Relaxed structures from a DFT study of an adatom of Mn on free-standing monolayer 2H-MoS2

They can include metastable forms and reference structures, such as a clean host or a free molecule. Learned potentials proposed many of the starting structures, and made any amorphous part.

A slab (MnMo36S72, charge -1, net moment 6 μB), relaxed in r2SCAN+rVV10:
109
Lattice="19.0338 0 0 -9.5169 16.4837 0 0 0 19" pbc="T T F"
S 0.001 1.822 7.136
S 3.173 1.83 7.123
S 6.344 1.831 7.113
S 9.515 1.831 7.113
S 12.687 1.83 7.122
S 15.859 1.822 7.136
S -1.587 4.572 7.12
S 1.585 4.577 7.118
S 4.757 4.578 7.113
S 7.93 4.577 7.113
S 11.102 4.578 7.113
S 14.274 4.577 7.117
S -3.173 7.325 7.114
S -0.001 7.325 7.115
S 3.172 7.325 7.118
S 6.345 7.324 7.123
S 9.514 7.324 7.122
S 12.688 7.325 7.117
S -4.764 10.075 7.12
S -1.587 10.073 7.115
S 1.59 10.075 7.12
S 4.765 10.075 7.137
S 7.93 10.066 7.137
S 11.094 10.076 7.136
S -6.352 12.825 7.136
S -3.174 12.82 7.118
S 0 12.82 7.118
S 3.178 12.825 7.137
S -7.926 15.57 7.137
S -4.759 15.569 7.123
S -1.587 15.567 7.113
S 1.585 15.569 7.122
S 4.752 15.57 7.136
S 6.354 12.825 7.183
S 9.505 12.826 7.183
S 7.93 15.555 7.183
Mo 0.036 0.003 8.703
Mo 3.179 0.003 8.684
Mo 6.349 0 8.669
Mo 9.511 0 8.669
Mo 12.681 0.003 8.683
Mo 15.825 0.003 8.702
Mo 7.93 2.746 8.665
Mo -1.587 2.751 8.684
Mo 1.59 2.752 8.677
Mo 4.762 2.75 8.669
Mo 11.098 2.751 8.668
Mo 14.269 2.752 8.676
Mo -3.171 5.495 8.669
Mo -0.003 5.495 8.669
Mo 3.174 5.492 8.668
Mo 6.342 5.488 8.669
Mo 9.518 5.488 8.668
Mo 12.686 5.492 8.668
Mo -4.757 8.242 8.669
Mo -1.587 8.241 8.667
Mo 1.583 8.242 8.669
Mo 4.755 8.234 8.677
Mo 7.93 8.232 8.683
Mo 11.104 8.234 8.676
Mo -6.341 10.986 8.684
Mo -3.173 10.986 8.669
Mo -0.001 10.986 8.669
Mo 3.167 10.985 8.684
Mo 6.358 10.954 8.703
Mo 9.501 10.955 8.702
Mo -4.752 13.737 8.677
Mo -1.587 13.738 8.668
Mo 1.578 13.737 8.677
Mo 7.929 13.735 8.749
Mo -7.91 13.765 8.703
Mo 4.736 13.765 8.703
S 3.183 1.842 10.229
S 6.348 1.833 10.221
S 9.512 1.833 10.22
S 12.677 1.842 10.228
S 0.009 1.852 10.238
S 15.851 1.852 10.237
S -1.587 4.587 10.226
S 1.587 4.585 10.224
S 4.758 4.578 10.222
S 7.93 4.573 10.22
S 11.102 4.578 10.222
S 14.272 4.585 10.223
S -3.171 7.326 10.221
S -0.003 7.326 10.221
S 3.166 7.319 10.224
S 6.34 7.31 10.228
S 9.52 7.31 10.228
S 12.694 7.319 10.223
S -4.752 10.068 10.226
S -1.587 10.07 10.221
S 1.577 10.068 10.227
S 4.743 10.053 10.238
S 11.116 10.053 10.237
S -6.322 12.817 10.238
S -3.165 12.818 10.224
S -0.008 12.818 10.223
S 3.148 12.817 10.238
S -4.744 15.571 10.229
S -1.587 15.567 10.222
S 1.57 15.571 10.228
S 7.93 10.033 10.26
S 6.29 12.788 10.278
S 9.569 12.789 10.278
S -7.898 15.586 10.26
S 4.724 15.587 10.26
S 7.93 15.628 10.278
Mn 7.929 13.736 11.887

A slab (MnMo36S72, charge -1, net moment 2 μB), relaxed in r2SCAN+rVV10:
109
Lattice="19.0338 0 0 -9.5169 16.4837 0 0 0 19" pbc="T T F"
S 3.171 1.827 7.445
S 6.344 1.826 7.416
S 9.519 1.826 7.417
S 12.692 1.827 7.445
S 1.581 4.577 7.445
S 4.756 4.575 7.415
S 7.932 4.577 7.406
S 11.105 4.576 7.416
S 14.281 4.577 7.445
S -3.169 7.314 7.434
S -0.003 7.313 7.434
S 3.169 7.327 7.416
S 6.343 7.327 7.406
S 9.519 7.326 7.406
S 12.694 7.327 7.417
S -4.757 10.074 7.42
S -1.585 10.07 7.423
S 1.584 10.074 7.42
S 4.757 10.075 7.416
S 7.932 10.078 7.415
S 11.105 10.076 7.416
S -6.352 12.83 7.434
S -3.176 12.822 7.423
S 0.004 12.821 7.422
S 3.182 12.83 7.434
S 6.343 12.826 7.445
S 9.52 12.824 7.446
S -4.769 15.569 7.433
S -1.586 15.567 7.42
S 1.597 15.57 7.434
S -0.004 1.826 7.534
S 15.866 1.827 7.536
S -1.586 4.544 7.489
S -7.963 15.586 7.49
S 4.79 15.586 7.489
S 7.932 15.575 7.533
Mo 3.184 0 9.008
Mo 12.678 0.002 9.008
Mo 4.771 2.749 8.978
Mo 7.931 2.748 8.964
Mo 11.092 2.749 8.978
Mo 1.626 2.769 9.015
Mo 14.234 2.771 9.015
Mo 0.007 5.501 9.008
Mo 3.18 5.502 8.978
Mo 6.348 5.496 8.96
Mo 9.514 5.496 8.961
Mo 12.682 5.502 8.978
Mo 15.853 5.502 9.008
Mo -4.757 8.245 8.976
Mo -1.586 8.244 8.983
Mo 1.587 8.244 8.975
Mo 4.76 8.241 8.964
Mo 7.931 8.238 8.96
Mo 11.103 8.241 8.964
Mo -6.343 10.988 8.976
Mo -3.171 10.99 8.974
Mo -0.001 10.99 8.974
Mo 3.172 10.987 8.976
Mo 6.341 10.978 8.978
Mo 9.522 10.977 8.978
Mo -7.926 13.727 9.008
Mo -4.756 13.735 8.983
Mo -1.586 13.735 8.974
Mo 1.585 13.735 8.983
Mo 4.756 13.728 9.008
Mo 7.932 13.694 9.015
Mo -3.171 16.481 8.976
Mo -0.001 16.481 8.976
Mo 19.028 0 9.08
Mo -1.584 2.746 9.078
Mo 6.35 16.48 9.079
S 6.357 1.832 10.526
S 9.505 1.831 10.526
S 4.775 4.586 10.524
S 7.931 4.582 10.514
S 11.087 4.587 10.525
S -3.176 7.344 10.543
S 0.005 7.343 10.542
S 3.181 7.336 10.525
S 6.347 7.324 10.514
S 9.515 7.324 10.514
S 12.683 7.336 10.526
S -4.756 10.074 10.529
S -1.585 10.079 10.53
S 1.584 10.074 10.529
S 4.755 10.06 10.526
S 7.932 10.057 10.525
S 11.107 10.061 10.526
S -6.329 12.809 10.543
S -3.168 12.818 10.531
S -0.003 12.817 10.531
S 3.159 12.809 10.543
S -4.739 15.56 10.544
S -1.586 15.566 10.529
S 1.567 15.561 10.543
S 3.219 1.839 10.554
S 12.644 1.839 10.555
S -1.586 4.614 10.579
S 1.615 4.613 10.554
S 14.246 4.613 10.555
S 6.329 12.778 10.554
S 9.534 12.777 10.555
S 4.729 15.55 10.579
S -7.902 15.55 10.579
S 0.123 1.901 10.703
S 15.738 1.902 10.703
S 7.931 15.427 10.706
Mn 17.447 0.917 11.594

A slab (MnMo36S72, charge -1, net moment 4 μB), relaxed in r2SCAN+rVV10:
109
Lattice="19.0338 0 0 -9.5169 16.4837 0 0 0 19" pbc="T T F"
S 3.166 1.824 7.348
S 6.343 1.823 7.321
S 9.519 1.823 7.321
S 12.695 1.824 7.348
S 1.577 4.577 7.348
S 4.754 4.575 7.316
S 7.931 4.575 7.307
S 11.108 4.575 7.316
S 14.285 4.577 7.348
S -3.165 7.309 7.346
S -0.007 7.309 7.346
S 3.165 7.327 7.321
S 6.342 7.327 7.308
S 9.52 7.328 7.308
S 12.697 7.327 7.321
S -4.755 10.075 7.33
S -1.586 10.069 7.335
S 1.583 10.075 7.33
S 4.753 10.079 7.321
S 7.931 10.079 7.316
S 11.109 10.079 7.321
S -6.355 12.834 7.346
S -3.176 12.822 7.335
S 0.004 12.822 7.336
S 3.183 12.834 7.346
S 6.342 12.829 7.349
S 9.52 12.829 7.349
S -4.776 15.57 7.346
S -1.586 15.563 7.33
S 1.604 15.57 7.345
S -0.018 1.82 7.445
S 15.88 1.82 7.445
S -1.586 4.526 7.412
S -7.976 15.594 7.412
S 4.804 15.594 7.412
S 7.931 15.588 7.445
Mo 3.178 0.005 8.922
Mo 12.684 0.005 8.922
Mo 4.769 2.749 8.881
Mo 7.931 2.746 8.869
Mo 11.093 2.749 8.881
Mo 1.618 2.765 8.907
Mo 14.243 2.765 8.906
Mo 0.008 5.496 8.922
Mo 3.18 5.501 8.881
Mo 6.346 5.495 8.863
Mo 9.515 5.495 8.863
Mo 12.682 5.501 8.881
Mo 15.854 5.496 8.922
Mo -4.757 8.243 8.886
Mo -1.586 8.243 8.898
Mo 1.585 8.243 8.886
Mo 4.758 8.242 8.869
Mo 7.931 8.239 8.863
Mo 11.104 8.242 8.869
Mo -6.342 10.989 8.886
Mo -3.171 10.989 8.889
Mo -0.001 10.989 8.889
Mo 3.17 10.989 8.886
Mo 6.342 10.979 8.882
Mo 9.52 10.978 8.882
Mo -4.757 13.735 8.898
Mo -1.586 13.735 8.889
Mo 1.585 13.735 8.898
Mo 4.761 13.728 8.922
Mo 7.931 13.699 8.908
Mo 11.101 13.729 8.922
Mo -3.171 16.481 8.886
Mo -0.001 16.481 8.886
Mo 15.88 0.009 9.016
Mo 19.016 0.009 9.016
Mo 17.448 2.727 9.016
S 6.355 1.835 10.434
S 9.507 1.835 10.434
S 4.773 4.587 10.429
S 7.931 4.583 10.419
S 11.089 4.587 10.429
S 3.181 7.332 10.434
S 6.348 7.323 10.419
S 9.513 7.323 10.419
S 12.681 7.332 10.434
S -4.758 10.073 10.442
S -1.586 10.078 10.448
S 1.586 10.073 10.442
S 4.757 10.062 10.435
S 7.931 10.056 10.429
S 11.105 10.062 10.435
S -3.168 12.818 10.448
S -0.004 12.818 10.448
S -1.586 15.567 10.442
S 3.211 1.846 10.464
S 12.651 1.846 10.464
S -1.586 4.612 10.504
S 1.618 4.604 10.464
S 14.243 4.604 10.464
S -3.177 7.34 10.458
S 0.005 7.34 10.458
S -6.334 12.808 10.458
S 3.162 12.808 10.458
S 6.338 12.779 10.465
S 9.524 12.779 10.465
S -7.902 15.551 10.504
S -4.743 15.564 10.458
S 1.571 15.564 10.458
S 4.73 15.551 10.504
S 0.113 1.896 10.655
S 15.749 1.896 10.655
S 7.931 15.437 10.654
Mn 17.448 0.915 11.693

A slab (MnMo36S72, charge -1, net moment 2 μB), relaxed in HSE06:
109
Lattice="18.902 0 0 -9.451 16.3696 0 0 0 19" pbc="T T F"
S -3.15 7.276 7.345
S 0 7.276 7.345
S -1.575 10.004 7.345
S 0.001 1.808 7.381
S 3.147 1.814 7.364
S 6.299 1.818 7.351
S 9.453 1.818 7.351
S 12.605 1.814 7.364
S 15.751 1.808 7.381
S -1.575 4.541 7.355
S 1.574 4.547 7.351
S 4.725 4.547 7.351
S 7.876 4.549 7.351
S 11.026 4.547 7.351
S 14.178 4.547 7.351
S 3.15 7.277 7.351
S 6.303 7.281 7.364
S 9.448 7.281 7.364
S 12.602 7.277 7.351
S -4.731 10.007 7.355
S 1.581 10.007 7.355
S 4.736 10.009 7.381
S 7.876 10.009 7.407
S 11.016 10.009 7.381
S -6.31 12.738 7.38
S -3.151 12.731 7.351
S 0.001 12.731 7.351
S 3.16 12.739 7.381
S -7.88 15.458 7.406
S -4.732 15.46 7.364
S -1.575 15.46 7.351
S 1.581 15.46 7.364
S 4.73 15.458 7.406
S 7.875 15.459 7.45
S 6.305 12.734 7.452
S 9.448 12.733 7.451
Mo 3.16 0.006 8.927
Mo 6.304 0 8.9
Mo 9.447 0.001 8.9
Mo 12.591 0.006 8.927
Mo -1.575 2.739 8.922
Mo 1.577 2.742 8.91
Mo 4.728 2.731 8.9
Mo 7.876 2.728 8.896
Mo 11.024 2.732 8.9
Mo 14.174 2.743 8.91
Mo -3.149 5.462 8.897
Mo -0.001 5.462 8.897
Mo 3.148 5.458 8.897
Mo 6.299 5.453 8.9
Mo 9.453 5.453 8.9
Mo 12.604 5.458 8.897
Mo -4.721 8.183 8.897
Mo -1.575 8.185 8.892
Mo 1.571 8.183 8.897
Mo 4.715 8.176 8.91
Mo 7.876 8.173 8.927
Mo 11.037 8.176 8.91
Mo -6.292 10.908 8.922
Mo -3.146 10.91 8.897
Mo -0.004 10.91 8.897
Mo 3.142 10.908 8.922
Mo -4.712 13.636 8.91
Mo -1.575 13.639 8.897
Mo 1.562 13.636 8.91
Mo 0.035 0.026 8.958
Mo 15.716 0.027 8.958
Mo 6.296 10.869 8.958
Mo 9.456 10.869 8.959
Mo 7.878 13.644 8.962
Mo -7.835 13.659 8.958
Mo 4.686 13.659 8.958
S 6.304 1.821 10.445
S 9.448 1.821 10.445
S 4.723 4.548 10.445
S 7.876 4.544 10.445
S 11.028 4.548 10.445
S 1.575 4.562 10.449
S 14.177 4.562 10.449
S -3.146 7.278 10.443
S -0.004 7.278 10.443
S 3.138 7.268 10.449
S 12.614 7.268 10.449
S -1.575 9.999 10.443
S -3.137 12.724 10.449
S -0.013 12.725 10.449
S -1.575 15.458 10.445
S 3.16 1.836 10.458
S 12.592 1.836 10.458
S 0.015 1.862 10.476
S 15.737 1.863 10.477
S -1.575 4.566 10.452
S 6.291 7.259 10.458
S 9.461 7.259 10.458
S -4.71 9.995 10.452
S 1.56 9.995 10.452
S 4.695 9.97 10.477
S 7.876 9.962 10.499
S 11.057 9.969 10.477
S -6.256 12.723 10.477
S 3.106 12.723 10.477
S -7.84 15.481 10.499
S -4.706 15.46 10.458
S 1.556 15.46 10.458
S 4.689 15.481 10.499
S 6.136 12.637 10.651
S 9.617 12.636 10.652
S 7.875 15.654 10.652
Mn 7.877 13.642 11.655

A slab (MnMo36S72, charge -1, net moment 4 μB), relaxed in HSE06:
109
Lattice="18.902 0 0 -9.451 16.3696 0 0 0 19" pbc="T T F"
S 3.15 1.819 6.937
S 6.302 1.818 6.93
S 9.451 1.818 6.93
S 12.602 1.819 6.937
S 1.577 4.546 6.939
S 4.725 4.548 6.93
S 7.876 4.546 6.926
S 11.028 4.548 6.93
S 14.176 4.546 6.939
S -3.147 7.27 6.94
S -0.002 7.27 6.94
S 3.15 7.275 6.931
S 6.302 7.276 6.927
S 9.451 7.276 6.926
S 12.603 7.275 6.931
S -4.725 10.004 6.933
S -1.575 10.001 6.935
S 1.576 10.004 6.933
S 4.724 10.005 6.931
S 7.877 10.003 6.932
S 11.029 10.005 6.931
S -6.306 12.735 6.941
S -3.15 12.733 6.935
S 0.001 12.733 6.934
S 3.157 12.735 6.941
S 6.307 12.732 6.94
S 9.447 12.732 6.94
S -4.732 15.463 6.939
S -1.575 15.458 6.932
S 1.583 15.463 6.939
S -0.009 1.814 6.967
S 15.762 1.814 6.967
S -1.575 4.535 6.959
S -7.884 15.466 6.958
S 4.735 15.466 6.958
S 7.876 15.466 6.965
Mo 3.153 0.007 8.491
Mo 6.302 0 8.478
Mo 9.451 0 8.478
Mo 12.6 0.007 8.49
Mo -1.574 2.729 8.523
Mo 1.59 2.735 8.481
Mo 4.73 2.73 8.478
Mo 7.876 2.73 8.473
Mo 11.023 2.73 8.477
Mo 14.163 2.735 8.481
Mo 0.005 5.455 8.492
Mo 3.154 5.46 8.478
Mo 6.303 5.458 8.472
Mo 9.45 5.458 8.472
Mo 12.599 5.46 8.478
Mo 15.748 5.455 8.492
Mo -4.726 8.185 8.479
Mo -1.575 8.186 8.483
Mo 1.577 8.185 8.479
Mo 4.727 8.185 8.475
Mo 7.876 8.182 8.473
Mo 11.026 8.184 8.475
Mo -6.3 10.912 8.479
Mo -3.149 10.913 8.479
Mo 0 10.913 8.479
Mo 3.151 10.912 8.479
Mo 6.299 10.908 8.48
Mo 9.454 10.908 8.48
Mo -4.723 13.642 8.483
Mo -1.575 13.64 8.479
Mo 1.574 13.642 8.483
Mo 4.734 13.635 8.492
Mo 7.876 13.627 8.486
Mo 11.019 13.635 8.492
Mo 6.305 16.368 8.521
Mo 9.448 16.368 8.521
S 3.165 1.827 10.034
S 6.306 1.821 10.022
S 9.447 1.821 10.021
S 12.588 1.827 10.034
S 7.877 4.548 10.018
S -1.575 4.567 10.049
S 1.591 4.554 10.033
S 4.731 4.551 10.02
S 11.022 4.551 10.02
S 14.162 4.554 10.033
S -3.152 7.281 10.028
S 0.003 7.281 10.028
S 3.154 7.277 10.023
S 6.303 7.274 10.019
S 9.449 7.274 10.019
S 12.599 7.277 10.023
S -4.726 10.004 10.024
S -1.574 10.005 10.026
S 1.577 10.004 10.024
S 4.724 9.999 10.024
S 7.876 9.994 10.022
S 11.029 9.999 10.024
S -6.298 12.726 10.028
S -3.147 12.731 10.026
S -0.002 12.731 10.026
S 3.149 12.726 10.027
S 6.303 12.715 10.036
S 9.45 12.715 10.037
S -7.857 15.451 10.048
S -4.72 15.462 10.027
S -1.574 15.459 10.023
S 1.571 15.462 10.027
S 4.708 15.451 10.047
S -0.003 1.819 10.081
S 15.755 1.819 10.081
S 7.876 15.458 10.076
Mn 17.327 0.894 12.074

A slab (MnMo36S72, charge -2, net moment 1 μB), relaxed in r2SCAN+rVV10:
109
Lattice="19.0338 0 0 -9.5169 16.4837 0 0 0 19" pbc="T T F"
S 3.171 1.83 7.431
S 6.337 1.831 7.406
S 9.517 1.83 7.396
S 12.698 1.831 7.407
S 15.864 1.83 7.432
S -1.583 4.567 7.418
S 1.584 4.567 7.418
S 4.755 4.571 7.406
S 7.93 4.577 7.396
S 11.104 4.577 7.396
S 14.279 4.571 7.407
S -3.172 7.325 7.396
S 0 7.319 7.399
S 3.172 7.325 7.396
S 6.344 7.326 7.396
S 9.517 7.327 7.396
S 12.69 7.326 7.396
S -4.759 10.074 7.396
S -1.585 10.073 7.392
S 1.586 10.073 7.392
S 4.759 10.074 7.396
S 7.935 10.079 7.407
S 11.099 10.08 7.407
S -6.353 12.828 7.418
S -3.178 12.824 7.399
S 0 12.82 7.392
S 3.179 12.824 7.399
S 6.354 12.828 7.418
S 9.517 12.822 7.432
S -4.769 15.571 7.418
S -1.587 15.567 7.396
S 1.588 15.567 7.396
S 4.77 15.571 7.418
S 0 1.817 7.485
S -7.944 15.574 7.485
S 7.945 15.575 7.486
Mo 9.517 -0.001 8.948
Mo 9.517 5.494 8.948
Mo -4.758 8.242 8.948
Mo -1.584 8.243 8.948
Mo 1.584 8.243 8.948
Mo 4.758 8.242 8.948
Mo -3.169 10.989 8.948
Mo 0 10.989 8.945
Mo 3.17 10.989 8.948
Mo -1.585 13.733 8.948
Mo 1.586 13.733 8.948
Mo 0.001 0.001 9.025
Mo 3.198 0.024 8.991
Mo 15.836 0.024 8.991
Mo 4.76 2.748 8.973
Mo 7.933 2.746 8.951
Mo 11.101 2.746 8.951
Mo 14.274 2.748 8.973
Mo 1.621 2.757 8.99
Mo 17.414 2.756 8.991
Mo -3.172 5.502 8.958
Mo 0 5.501 8.967
Mo 3.173 5.502 8.957
Mo 6.345 5.496 8.951
Mo 12.689 5.496 8.951
Mo 7.929 8.239 8.951
Mo 11.105 8.24 8.951
Mo -6.337 10.985 8.958
Mo 6.338 10.985 8.958
Mo 9.517 10.986 8.973
Mo -4.753 13.733 8.967
Mo 4.753 13.733 8.968
Mo 7.94 13.701 8.992
Mo 11.095 13.701 8.991
Mo -3.165 16.479 8.958
Mo 3.166 16.479 8.958
S 6.357 1.83 10.512
S 9.517 1.829 10.502
S 12.678 1.83 10.512
S -1.596 4.606 10.524
S 1.597 4.606 10.523
S 4.764 4.589 10.512
S 7.933 4.58 10.502
S 11.101 4.58 10.502
S 14.27 4.589 10.512
S -3.172 7.336 10.505
S 0 7.337 10.508
S 3.173 7.336 10.505
S 6.343 7.326 10.502
S 9.517 7.322 10.502
S 12.692 7.327 10.502
S -4.749 10.067 10.505
S -1.582 10.075 10.5
S 1.583 10.075 10.5
S 4.75 10.067 10.505
S 7.925 10.062 10.512
S 11.11 10.063 10.512
S -6.326 12.797 10.524
S -3.163 12.815 10.508
S 0 12.816 10.5
S 3.163 12.815 10.508
S 6.326 12.797 10.524
S -4.729 15.563 10.523
S -1.576 15.563 10.505
S 1.577 15.563 10.505
S 4.73 15.563 10.524
S 3.197 1.845 10.553
S 15.837 1.845 10.553
S 9.517 12.791 10.553
S 0 1.974 10.695
S -7.807 15.496 10.693
S 7.807 15.495 10.695
Mn 0 0 11.608

A slab (MnMo36S72, charge -2, net moment 5 μB), relaxed in r2SCAN+rVV10:
109
Lattice="19.0338 0 0 -9.5169 16.4837 0 0 0 19" pbc="T T F"
S 3.176 1.835 7.206
S 6.345 1.83 7.187
S 9.523 1.828 7.18
S 12.704 1.827 7.196
S 15.876 1.821 7.226
S -1.583 4.562 7.212
S 1.589 4.573 7.198
S 4.761 4.576 7.183
S 7.935 4.575 7.176
S 11.11 4.574 7.181
S 14.285 4.566 7.196
S -3.171 7.324 7.185
S -0.001 7.32 7.185
S 3.172 7.326 7.178
S 6.346 7.324 7.173
S 9.521 7.323 7.177
S 12.694 7.321 7.181
S -4.762 10.076 7.185
S -1.59 10.074 7.18
S 1.583 10.074 7.177
S 4.757 10.072 7.178
S 7.933 10.07 7.184
S 11.104 10.071 7.188
S -6.363 12.83 7.204
S -3.185 12.826 7.189
S -0.003 12.822 7.18
S 3.177 12.823 7.185
S 6.35 12.819 7.198
S 9.514 12.813 7.206
S -4.777 15.576 7.204
S -1.591 15.567 7.184
S 1.588 15.566 7.184
S 4.774 15.572 7.213
S 0.01 1.831 7.254
S -7.979 15.594 7.283
S 7.937 15.557 7.256
Mo 6.345 -0.001 8.743
Mo 9.517 -0.001 8.734
Mo 7.939 2.746 8.732
Mo 11.105 2.743 8.736
Mo 4.768 2.753 8.746
Mo -3.173 5.502 8.747
Mo 3.177 5.502 8.737
Mo 6.351 5.498 8.729
Mo 9.519 5.492 8.729
Mo 12.693 5.494 8.737
Mo -4.76 8.241 8.735
Mo -1.584 8.243 8.735
Mo 1.584 8.243 8.731
Mo 4.762 8.239 8.727
Mo 7.93 8.232 8.729
Mo 11.107 8.233 8.733
Mo -6.345 10.987 8.744
Mo -3.173 10.992 8.735
Mo -0.004 10.99 8.73
Mo 3.17 10.988 8.731
Mo 6.339 10.979 8.738
Mo 9.516 10.975 8.747
Mo -1.59 13.733 8.735
Mo 1.585 13.732 8.734
Mo 3.165 16.479 8.747
Mo 3.195 0.039 8.772
Mo 15.855 0.002 8.792
Mo 18.964 0.042 8.83
Mo 14.282 2.743 8.759
Mo 1.629 2.765 8.769
Mo 17.441 2.752 8.791
Mo 0.005 5.502 8.752
Mo -4.763 13.737 8.753
Mo 4.754 13.726 8.752
Mo 7.936 13.687 8.769
Mo 11.078 13.695 8.772
S 6.361 1.835 10.292
S 9.519 1.829 10.286
S 12.681 1.829 10.298
S 15.843 1.842 10.339
S 3.21 1.857 10.326
S -1.59 4.61 10.312
S 1.602 4.611 10.307
S 4.772 4.591 10.29
S 7.936 4.579 10.281
S 11.103 4.578 10.285
S 14.272 4.585 10.299
S -3.173 7.337 10.291
S 0.002 7.338 10.291
S 3.176 7.334 10.284
S 6.345 7.324 10.282
S 9.518 7.319 10.282
S 12.692 7.324 10.287
S -4.755 10.07 10.29
S -1.586 10.075 10.285
S 1.583 10.074 10.282
S 4.751 10.064 10.284
S 7.925 10.053 10.291
S 11.107 10.055 10.293
S -6.338 12.805 10.309
S -3.17 12.818 10.292
S -0.003 12.817 10.285
S 3.162 12.81 10.291
S 6.323 12.788 10.308
S 9.512 12.772 10.328
S -4.742 15.568 10.308
S -1.582 15.565 10.289
S 1.575 15.561 10.291
S 4.729 15.554 10.312
S 0.02 1.959 10.418
S 7.83 15.484 10.422
S -7.907 15.553 10.352
Mn 18.956 0.044 11.827

A slab (MnMo36S72, charge -2, net moment 3 μB), relaxed in r2SCAN+rVV10:
109
Lattice="19.0338 0 0 -9.5169 16.4837 0 0 0 19" pbc="T T F"
S 3.172 1.831 7.211
S 6.342 1.829 7.192
S 9.522 1.827 7.185
S 12.704 1.827 7.202
S 15.874 1.824 7.232
S -1.584 4.562 7.216
S 1.586 4.572 7.202
S 4.76 4.573 7.184
S 7.934 4.573 7.178
S 11.111 4.572 7.184
S 14.284 4.567 7.201
S -3.172 7.323 7.188
S -0.003 7.321 7.186
S 3.171 7.325 7.178
S 6.346 7.322 7.173
S 9.521 7.32 7.176
S 12.694 7.32 7.182
S -4.761 10.075 7.187
S -1.59 10.075 7.182
S 1.583 10.075 7.178
S 4.757 10.072 7.177
S 7.933 10.068 7.181
S 11.104 10.07 7.188
S -6.362 12.829 7.207
S -3.185 12.827 7.193
S -0.003 12.823 7.183
S 3.177 12.825 7.187
S 6.349 12.82 7.197
S 9.517 12.811 7.204
S -4.781 15.577 7.213
S -1.591 15.568 7.189
S 1.589 15.567 7.19
S 4.779 15.575 7.219
S 0.005 1.833 7.259
S -7.975 15.588 7.282
S 7.944 15.563 7.265
Mo 9.517 0 8.739
Mo 7.937 2.744 8.736
Mo 11.103 2.743 8.741
Mo 3.178 5.501 8.738
Mo 6.349 5.496 8.729
Mo 9.52 5.49 8.73
Mo 12.691 5.495 8.74
Mo -1.584 8.244 8.737
Mo 1.583 8.243 8.731
Mo 4.762 8.239 8.726
Mo 7.93 8.232 8.728
Mo 11.107 8.232 8.733
Mo 14.273 8.24 8.737
Mo -3.173 10.992 8.738
Mo -0.002 10.99 8.732
Mo 3.17 10.989 8.731
Mo 6.341 10.978 8.736
Mo 9.514 10.975 8.746
Mo 12.69 10.984 8.745
Mo -1.59 13.734 8.739
Mo 1.586 13.732 8.738
Mo -3.171 16.482 8.748
Mo 3.184 0.036 8.779
Mo 15.857 0.01 8.798
Mo 18.988 0.041 8.836
Mo 14.281 2.744 8.766
Mo 1.624 2.764 8.773
Mo 4.763 2.752 8.75
Mo 17.435 2.754 8.798
Mo -3.172 5.501 8.752
Mo 0.003 5.505 8.755
Mo -4.763 13.735 8.758
Mo 4.755 13.727 8.755
Mo 7.938 13.683 8.764
Mo 11.078 13.695 8.773
Mo 3.168 16.478 8.753
S 6.357 1.836 10.296
S 9.517 1.829 10.291
S 12.679 1.829 10.304
S 15.841 1.844 10.349
S 3.204 1.857 10.333
S -1.59 4.613 10.318
S 1.602 4.612 10.308
S 4.771 4.591 10.292
S 7.934 4.579 10.283
S 11.101 4.578 10.288
S 14.27 4.588 10.304
S -3.173 7.339 10.295
S 0.003 7.341 10.294
S 3.176 7.335 10.283
S 6.345 7.324 10.28
S 9.516 7.319 10.282
S 12.69 7.324 10.29
S -4.755 10.069 10.292
S -1.585 10.076 10.288
S 1.584 10.074 10.283
S 4.753 10.064 10.283
S 7.925 10.051 10.289
S 11.104 10.054 10.293
S -6.339 12.802 10.311
S -3.17 12.817 10.296
S -0.002 12.817 10.289
S 3.164 12.81 10.293
S 6.328 12.788 10.307
S 9.51 12.771 10.327
S -4.745 15.567 10.312
S -1.582 15.564 10.294
S 1.576 15.56 10.296
S 4.733 15.554 10.316
S 0.017 1.969 10.43
S -7.906 15.545 10.367
S 7.844 15.488 10.418
Mn 18.962 0.057 11.827
